crystal & symmetry & case & theory & remark & formation energy [eV] \\
\hline
InNH$_5$OF$_4$ & P-1 & neutral missing H atom (site 2 of 5), relative to the pure elements, supercell of 24 atoms & PBEsol & - & 3.74 \\
Sb$_6$Se$_2$Te$_7$ & Cm & neutral missing Sb atom (site 3 of 6), relative to the pure elements, supercell of 45 atoms & rVV10 & - & 1.42 \\
Ca$_5$As$_4$P$_4$ & C2/m & neutral interstitial Li atom, relative to the pure elements, supercell of 26 atoms & LAK & doubtful: it includes the strain energy of another functional's geometry & 0.74 \\
PbSn$_4$Se$_5$ & C2/m & neutral interstitial H atom, relative to the pure elements, supercell of 30 atoms & HSE06 & doubtful: it includes the strain energy of another functional's geometry & 1.32 \\
Rb$_4$AuBr$_3$ & Cmmm & neutral interstitial O atom, relative to the pure elements, supercell of 32 atoms & HSE06 & - & -0.77 \\
ZrNb$_2$P & Cmcm & neutral P-on-Nb antisite defect, relative to the pure elements, supercell of 24 atoms & r2SCAN & - & 0.66 \\
Mo$_4$Co$_3$ & Cmmm & neutral Mo-on-Co antisite defect, 28-atom simulation cell, Co-rich chemical potentials & r²SCAN+rVV10 & - & 0.32 \\
CdZnSSe & P3m1 & neutral Zn-on-Cd antisite defect (next to 4 Se), relative to the pure elements, supercell of 48 atoms & r2SCAN & - & -0.34 \\
HgZn3S4 & R3m & neutral S vacancy (site 4 of 8), 48-atom cell, from the pure elements & LDA & doubtful: it includes the strain energy of another functional's geometry & 4.63 \\
Zr$_4$N & Pm-3m & neutral missing Zr atom (12-fold site), 40-atom simulation cell, N-rich chemical potentials & PBEsol & doubtful & 1.30 \\
Mg$_3$Y$_3$Ag$_2$Zn & P31m & neutral Zn-on-Ag antisite defect, relative to the pure elements, supercell of 27 atoms & optPBE-vdW & doubtful: it includes the strain energy of another functional's geometry & -0.02 \\
LiLa$_2$AuO$_2$Te$_2$ & P-4m2 & neutral Au-on-Te antisite defect, relative to the pure elements, supercell of 32 atoms & PBEsol & - & 2.01 \\
La$_4$Pd$_2$Ag$_5$ & P-1 & neutral missing Ag atom (site 3 of 3), relative to the pure elements, supercell of 33 atoms & PBEsol & - & 0.48 \\
Mo$_3$SnS$_6$Se$_2$ & P3m1 & neutral Se-on-Mo antisite defect (site 1 of 3), relative to the pure elements, supercell of 36 atoms & r2SCAN & doubtful: it includes the strain energy of another functional's geometry & 5.44 \\
TaSn$_3$S$_7$Se & P3m1 & neutral Se-on-S antisite defect (site 7 of 7), relative to the pure elements, supercell of 36 atoms & HSE06+D3(BJ) & doubtful: it includes the strain energy of another functional's geometry & 0.30 \\
MgPt$_2$ & I4$_1$/amd & neutral Mg-on-Pt antisite defect (next to 4 Mg and 8 Pt), 24-atom simulation cell, Mg-rich chemical potentials & r2SCAN & - & -1.66 \\